{"formula": "BaNb6ZnO9", "sg": "I2_12_12_1", "case": "far pair", "xc": "DFT-r2SCAN", "d_min(Zn–Zn) [angstrom]": 5.216}